First-principles data

According to HSE06, the (1 1 0) surface plane of MnW3V4 (space group P4/mmm, No. 123) (d_slab = 8.5 Å) has a D(E) averaged from about 0.2 eV below to about 0.2 eV above E_F of 0.580 states/eV per atom.
At the r2SCAN+rVV10 level, C substituting for N (site 2 of 3) in Hf3Zr4N7 (space group R3) (1 in 14) shows a substitutional energy of 1.41 eV.
According to TM, the (1 0 0) surface plane of Si2CGe (space group Fmm2, No. 42) (d_slab = 7.0 Å) has a conduction band minimum below the vacuum level of 4.25 eV.
According to rVV10, a two-dimensional (2D) nanosheet of HgSnSe2 (space group R3m, No. 160) (3L) has a cleavage energy E_cl of 0.43 J m-2.